First-principles data

AgAlSnTe4 (I-4) | DFT (LDA) | electron effective mass m* 0.38 m₀
BaSr2Ca2O5 (C2/m) | r²SCAN+D3(BJ) | electron effective mass m* 0.55 m₀
Sn3PtS4Se2Te2 (Cm) | DFT (LDA) | electron effective mass m* 0.39 m₀
ZnTiIrGa (F-43m) | DFT-PBEsol | electron effective mass m* 1.64 m₀
LiZrPdAl (F-43m) | DFT-PBEsol | electron effective mass m* 1.06 m₀
ordered MgS0.8Te0.2 (I-4) | AM05 | electron effective mass m* 0.23 m₀
CsK2TlF4 (Cm) | DFT (r2SCAN) | electron effective mass m* 0.89 m₀
Ba3S2Te (P-3m1) | DFT-PBEsol | electron effective mass m* 0.40 m₀
Zn3CdSTe3 (Cm) | DFT-PBEsol | electron effective mass m* 0.09 m₀
wurtz-stannite AgCd2GaSe4 | DFT-PBEsol | electron effective mass m* 0.05 m₀
Ca3AlGa2Si2TaO14 (C2) | DFT-PBEsol | electron effective mass m* 0.74 m₀
In2Sb2TeS3Se2 (Pm) | r²SCAN+D3(BJ) | electron effective mass m* 0.23 m₀
AgInZrSe3 (P21/m) | AM05 (remark: doubtful) | electron effective mass m* 1.39 m₀
CaTlSbI4Br2 (C2) | TASK | electron effective mass m* 0.97 m₀
Pb2Cd2S3Se (R-3m) | DFT (r2SCAN) | electron effective mass m* 0.21 m₀
KRbCaZn2Se4 (Cm) | optB88-vdW | electron effective mass m* 0.21 m₀